solid Ta(C5H15N2Si)2(C7H7)(NtBu) (C5H15N2Si has SMILES CN(C)[N-][Si](C)(C)C, C7H7 has SMILES [CH2-]c1ccccc1), P21/c phase, molecular solid, 4 formula units in each primitive cell; rev-vdW-DF2; average tantalum–nitrogen bond length: 2.100 Å; average tantalum–carbon bond length: 2.237 Å; smallest intermolecular C–H separation: 2.74 Å; shortest intermolecular hydrogen–hydrogen contact distance: 2.22 Å; shortest intermolecular carbon–carbon contact distance: 3.58 Å